First-principles data

Compound	Symmetry	Functional	Result
C16H12Cl2F2N2	P21/c	r2SCAN+rVV10	minimum C–H interatomic distance 1.08 Å; minimum C–N interatomic distance 1.27 Å; minimum C–F interatomic distance 1.34 Å; first-neighbor distance r(C–C) 1.39 Å; minimum C–Cl interatomic distance 1.72 Å
mercury cobalt plutonium oxide HgCoPuO6	P-31c	r2SCAN+U	minimum Co–O interatomic distance 1.91 Å; minimum Pu–O interatomic distance 2.01 Å; minimum Hg–O interatomic distance 2.34 Å
intermetallic ScRhIrSn	I-4m2	r²SCAN	minimum Rh–Sn interatomic distance 2.79 Å; minimum Sc–Ir interatomic distance 2.79 Å; minimum Sc–Rh interatomic distance 2.79 Å
CoFe(PO4)2	P21/m	r2SCAN+U	minimum P–O interatomic distance 1.51 Å; minimum Co–O interatomic distance 1.85 Å; minimum Fe–O interatomic distance 1.92 Å